Computed values

- Au1 Cl4 Sc1 (space group C2/m): PBE+D3(BJ) mean distance d_avg of the 6 nearest atoms from the Sc site 2.511 angstrom
- Ge2Sc2S2Te3 (space group Cm): r²SCAN mean distance d_avg of the 6 nearest atoms from the Sc site 2.835 angstrom
- thortveitite-type Sc2Si2O7: PBE mean distance d_avg of the 6 nearest atoms from the Sc site 2.143 angstrom
- Sc4 Se3 Te3 (space group P2/m): PBE+D3(BJ) mean distance d_avg of the 6 nearest atoms from the Sc site 2.807 angstrom
- S1 Sc4 Se1 Te4 (space group C2/m): PBE+D3(BJ) mean distance d_avg of the 6 nearest atoms from the Sc site 2.785 angstrom
- ScGaO3 (space group C2/m): PBE mean distance d_avg of the 6 nearest atoms from the Sc site 2.149 angstrom
- Sb2 Sc2 Se1 Te5 (space group Cm): PBE+D3(BJ) mean distance d_avg of the 6 nearest atoms from the Sc site 2.918 angstrom
- Cu2InScO4 (space group P2/m): r²SCAN mean distance d_avg of the 6 nearest atoms from the Sc site 2.135 angstrom
- CuScW2O8 (space group P2): PBEsol mean distance d_avg of the 6 nearest atoms from the Sc site 2.097 angstrom
- Ge2 Sb3 Sc1 Se4 Te4 (space group Cm): PBEsol mean distance d_avg of the 6 nearest atoms from the Sc site 2.832 angstrom
- Sb1 Sc3 Se3 Te3 (space group Cm): PBEsol mean distance d_avg of the 6 nearest atoms from the Sc site 2.817 angstrom
- ScTaCl8 (space group P2): PBE+D3(BJ) mean distance d_avg of the 6 nearest atoms from the Sc site 2.535 angstrom